First-principles data

Q: What does PBEsol ΔSCF on r2SCAN+rVV10 geometries give for an F atom (bonded to N; one of 3 alike) of intact adsorbed NF3 on Ru(0001) slab with an ordered (2×2) overlayer of O adatoms in threefold hcp positions (¼ monolayer) (coverage 0.99 per nm²) (remark: its lab check passed, but had no case like this; at best metastable, as a reacted form is lower)?
A: The core-level F 1s binding energy (from the Fermi level, calibrated to one measured line) is 686.14 eV.